- low-density amorphous structure of InGaZnO$_4$ at 4.75 grams per cubic centimetre, Zn atom (bonded to 4 O; 3.18 Å from the defect) at an O vacancy holding one H (charge -1; as H on metal; the missing O was bonded to 1 Ga and 3 Zn; nearest metals Ga at 1.7 Å, Zn at 1.8 Å, Zn at 2.1 Å, Ga at 3.7 Å and In at 3.7 Å): HSE06 on r2SCAN geometries (remark: such values missed their lab check; a learned potential made the glass; it may ionize in a larger cell; metals trap two of the electrons, and in HSE06 such forms are almost never as stable as charge +1) ⁶⁷Zn NQCC (C_Q) 28.5 MHz